With TASK, we obtain for Ga-on-As substitution close to the Al2O3/In0.5Ga0.5As(001) interface, In0.5Ga0.5As cation-terminated (in the In0.5Ga0.5As slab, 0.7 Å away from its lower cation-terminated (001) boundary with Al2O3 (interface no. 2), bonded neighbours 2 Ga and 2 In) (remark: one site in one model; a metastable level in HSE06; includes a wider rearrangement of the stack; not converged with the cell's size; its depth differs with its charge; the same calculation in HSE06 missed its lab check) a defect transition level (0/-1) above EV of In0.5Ga0.5As of 0.73 eV.